tetragonal KCuTiN2 (potassium copper titanium nitride) (P-4m2, #115) (ε_biax = +1% in the (001) plane) was studied in GGA-PBEsol, where its mh* (harmonic average over directions) equals 1.404 m_e, its ΔE vs. the undeformed cell equals 2.033 meV/atom and its mean biaxial stress (tension positive) equals 2.599 GPa.
Within DFT-LDA, trigonal BaSnCO (P3m1, #156) (fixed PbSnCO cell) is found to have a calculated electronic band gap of 0.5 eV.
trigonal PbGeCSi (P3m1, #156) (under 3 GPa pressure) was studied in SCAN, where its calculated electronic band gap equals 0.0 eV.
cubic intermetallic Mn3Ga (Pm-3n, #223) was studied in GGA-PBE (remark: not the ground state; without LO-TO splitting), where its highest Γ-point phonon frequency equals 300 1/cm.
hexagonal Ta2NbN3 (tantalum niobium nitride) (P-6, #174) was studied in PET-OMat-S (machine-learned potential), where its lowest Γ-point phonon frequency excluding acoustic modes (imaginary reported as negative) equals 155.3 1/cm.
tetragonal SmHfSi (samarium hafnium silicide) (I4/mmm, #139) (under 3 GPa pressure) was studied in GGA-PBE, where its volume equals 23 Å^3/atom.
monoclinic Cd3Mg3S5Se (Cm, #8) was studied in PET-OMat-S (machine-learned potential), where its compression modulus equals 52 GPa.
hexagonal intermetallic TaWAl6 (P-6m2, #187) was studied in GGA-PBEsol, where its volume equals 15 Å^3/atom.